{"formula": "Al₂AmO₆Pu", "sg": "I4̄2m", "xc": "r2SCAN+U", "net moment [μB per atom]": 1.10}
{"formula": "Cr₁₄S₂₀V", "sg": "C2/m", "xc": "DFT-r2SCAN", "net moment [μB per atom]": 0.00}
{"formula": "NbCoNi", "sg": "Cmcm", "xc": "DFT-r2SCAN", "net moment [μB per atom]": 0.00}
{"formula": "C15 GdNi₂", "xc": "DFT-r2SCAN", "net moment [μB per atom]": 2.35, "measured": "saturation moment per atom = 2.37 μB (cubic Laves, 4.2 K)"}